Simulation summary

We ran ωB97X-D3(BJ) on gaseous NbH2⁻ (quintet, anion of: niobium dihydride) and found that its niobium–hydrogen distance (centre to ligand) is 1.886 Å and its angle between two Nb–H bonds is 121 °. When the reaction O-H* + Mo(NtBu)2(NMe2)2 → O-Mo(NtBu)2(NMe2)* + HNMe2 (first ligand exchange) on hydroxylated m-HfO$_{2}$($\bar{1}$11) with 2.3 terminal and 2.3 bridging OH groups per nm² (1.31 nm² cell) is calculated with RPBE//r2SCAN+rVV10 (remark: not checked against measurements), the adsorption energy prior to reaction, negative for binding is 1.84 eV, the E$_{rxn}$ (separated products vs. separated reactants) is 1.27 eV, the energy of the separated products relative to the separated reactants, at the best site found is 0.06 eV, the E(adsorbed products) − E(separated reactants), before desorption is 1.86 eV and the desorption energy E$_{des}$ (gaseous product) is -0.59 eV. When the ligand transfer F* + BBr3 → Br* + BFBr2, which hands Br to the added Al atom (originally bonded to 5 F) on α-AlF3(01-12) with one added AlF3 unit (1.92 nm² cell) is calculated with HSE06-D3(BJ)//r2SCAN+rVV10 (remark: r2SCAN+rVV10 missed its lab check on barriers; the barrier may be largely the molecule's release from another site), the intrinsic barrier from the adsorbed state is 0.87 eV, the transition-state energy relative to the separated reactants is 0.13 eV, the reverse activation energy from the adsorbed products is 1.18 eV and the largest cumulative energy rise from any state to a later one on the reaction and desorption pathway is 0.87 eV. When a single Si vacancy in the near-interface region of HfO$_{2}$ on (001)-oriented Si (1.7 Å into the Si from interface 1, the upper (001) face of Si against HfO2, at a site bonded to 4 Si, Fermi level at the VBM of Si, against Si) is calculated with HSE (remark: one site in one model; the carrier is trapped on other atoms nearby; not checked against measurements), the formation energy of the defect with charge q = -2 is 5.32 eV.